Simulation summary

Task: estimate the MACE-MPA-0 (machine-learned potential) result for AlGaN2 in P-6m2, No. 187.
Answer: ΔEf -0.78 eV per atom

Q: What does PBEsol give for Pb2ZrSnO6 in P4/mmm (remark: doubtful: it includes the strain energy of another functional's geometry)?
A: The ΔEf is -2.07 eV per atom.

Q: What does r²SCAN give for AlCu2Ni2 in R-3m, No. 166 (remark: doubtful: it includes the strain energy of another functional's geometry)?
A: The ΔEf is -0.12 eV per atom.

Q: What does PBE give for Al2B3N5 in Fmm2 (remark: doubtful: it includes the strain energy of another functional's geometry)?
A: The ΔEf is -0.96 eV per atom.

Task: estimate the PET-MAD-S 1.6 (machine-learned potential) result for SnS in F-43m (remark: doubtful: it includes the strain energy of another functional's geometry).
Answer: ΔEf -0.12 eV per atom
Experimentally, SnS (Pnma) has a formation enthalpy of -100 kJ/mol (298 K).

Task: estimate the PBEsol result for CaLi2O7Ta2 in I4/mmm, No. 139.
Answer: ΔEf -2.86 eV per atom

Task: estimate the PBEsol result for C15 ZrFe2 in Fd-3m.
Answer: ΔEf -0.33 eV per atom
Measurements on it find a formation enthalpy of -75 kJ/mol.

Task: estimate the PBE result for 6H-CSi (initial space group P63mc, form 2) (remark: doubtful: it includes the strain energy of another functional's geometry).
Answer: ΔEf -0.23 eV per atom
Experiment gives it a formation enthalpy of -65.2 kJ/mol (6H, 298 K).

Task: estimate the PET-MAD-S 1.6 (machine-learned potential) result for I6KNa2Sb in P4/m, No. 83.
Answer: ΔEf -1.06 eV per atom

Task: estimate the PBE result for AlGa5N6 in P31m.
Answer: ΔEf -0.63 eV per atom

Task: estimate the PBE result for HfN2Ti in P-6m2, No. 187.
Answer: ΔEf -1.64 eV per atom

Q: What does PBE give for Cd3PbSe2Te2 in Pm, No. 6?
A: The ΔEf is -0.47 eV per atom.

Task: estimate the PBE+D3(BJ) result for AuIn3 in P63/mmc.
Answer: ΔEf -0.01 eV per atom

Task: estimate the r²SCAN result for BaCaO6Ti2 in Imm2, No. 44 (remark: doubtful: it includes the strain energy of another functional's geometry).
Answer: ΔEf -3.38 eV per atom

Task: estimate the PBE result for a nanosheet of Al2GeI2Pb.
Answer: ΔEf -0.13 eV per atom

Q: What does SevenNet-0 (machine-learned potential) give for CaCd2O4Sr in P4/mmm, No. 123?
A: The ΔEf is -1.76 eV per atom.